Within r2SCAN, CaCo2La4 in P-1, no. 2 is found to have a mean Bader basin volume (Ca) of 36.4 Å³, a mean Bader basin volume (La) of 37.9 Å³ and a mean Bader basin volume (Co) of 21.3 Å³.

Within r2SCAN, As3Hf2Si in P-4m2, no. 115 is found to have a mean Bader basin volume (Hf) of 13.3 Å³, a mean Bader basin volume (Si) of 16.7 Å³ and a mean Bader basin volume (As) of 21.7 Å³.